Q: What does CCSD(T)//ωB97X-D3(BJ) give for the gas-phase dissociation BCl2(NH2) → BCl(NH2) + Cl (remark: not checked against measurements)?
A: The 0 K bond dissociation energy is 5.15 eV.

Task: estimate the CCSD(T)//ωB97X-D3(BJ) result for the gas-phase dissociation BCl(NEt2) → B(NEt2) + Cl (remark: not checked against measurements).
Answer: 0 K bond dissociation energy 3.65 eV

Task: estimate the B2GP-PLYP-D3(BJ)//ωB97X-D3(BJ) result for cleavage of the AlCl(NCO)–Cl bond in gas-phase AlCl₂(NCO) (remark: not checked against measurements).
Answer: 0 K bond dissociation energy 4.96 eV

Q: What does r2SCAN-D4//ωB97X-D3(BJ) give for the reaction Ir(CO)(N$_{2}$)(g) → Ir(N$_{2}$)(g) + CO(g) (remark: not checked against measurements)?
A: The 0 K bond dissociation energy is 3.12 eV.

Task: estimate the r2SCAN-D4//ωB97X-D3(BJ) result for the gas-phase dissociation AsH2(NHtBu) → AsH2 + NHtBu (remark: not checked against measurements).
Answer: 0 K bond dissociation energy 2.28 eV

Q: What does PBE0-D3(BJ)//ωB97X-D3(BJ) give for ReOBr → ReO + Br (gas phase) (remark: not checked against measurements; a ground state's spin is unsure; lacks the spin-orbit correction)?
A: The 0 K bond dissociation energy is 4.20 eV.

Task: estimate the r2SCAN-D4//ωB97X-D3(BJ) result for the gas-phase dissociation IO → O + I (remark: not checked against measurements).
Answer: 0 K bond dissociation energy 2.49 eV

Task: estimate the CCSD(T)//ωB97X-D3(BJ) result for the reaction CHF$_{2}$CN(g) → CHF$_{2}$(g) + CN(g) (parent molecule: difluoroacetonitrile) (remark: not checked against measurements).
Answer: 0 K bond dissociation energy 4.78 eV

Q: What does r2SCAN-D4//ωB97X-D3(BJ) give for the gas-phase dissociation SnMe3Ph → SnMe3 + Ph (remark: not checked against measurements)?
A: The 0 K bond dissociation energy is 3.10 eV.

Task: estimate the r2SCAN-D4//ωB97X-D3(BJ) result for TaHCl$_{2}$ → TaCl$_{2}$ + H (gas phase) (remark: not checked against measurements; a ground state's spin is unsure).
Answer: 0 K bond dissociation energy 3.04 eV

Task: estimate the B2GP-PLYP-D3(BJ)//ωB97X-D3(BJ) result for GaH$_{2}$(OH) → GaH(OH) + H (gas phase) (remark: not checked against measurements).
Answer: 0 K bond dissociation energy 3.28 eV

Task: estimate the B2GP-PLYP-D3(BJ)//ωB97X-D3(BJ) result for the gas-phase dissociation TeH(NHMe) → Te(NHMe) + H (remark: not checked against measurements).
Answer: 0 K bond dissociation energy 2.45 eV

Q: What does CCSD(T)//ωB97X-D3(BJ) give for RuHF$_{3}$ → RuHF$_{2}$ + F (gas phase) (remark: not checked against measurements; a ground state's spin is unsure)?
A: The 0 K bond dissociation energy is 3.11 eV.

Task: estimate the CCSD(T)//ωB97X-D3(BJ) result for the gas-phase dissociation CHClBr2 → CClBr2 + H (remark: not checked against measurements).
Answer: 0 K bond dissociation energy 3.97 eV

Q: What does PBE0-D3(BJ)//ωB97X-D3(BJ) give for the gas-phase dissociation SiH3(OSiMe3) → SiH3 + OSiMe3 (remark: not checked against measurements)?
A: The 0 K bond dissociation energy is 5.23 eV.

Task: estimate the CCSD(T)//ωB97X-D3(BJ) result for the gas-phase dissociation AlH(OMe)2 → Al(OMe)2 + H (remark: not checked against measurements).
Answer: 0 K bond dissociation energy 3.68 eV